Formula & Case & Functional & avg. d(W–O_carboxyl) [Å] & Mean length of the W–N bonds to the ligand's amine donors [Å] & Average W=O bond length [Å] & d_avg(W–OH) [Å] & Mean bond length ⟨W–O_w⟩ [Å] & n_HB donated to outer-shell waters \\
\hline
[WO(C2H4NO2)(OH)2(H2O)] dissolved in water & octahedral, doublet, ligand bound by 1 amine N and 1 carboxyl O; ligand, in any protonation state: glycinate & B3LYP-D4/C-PCM with 12 explicit outer waters & 2.083 & 2.380 & 1.731 & 1.962 & 2.150 & 5 \\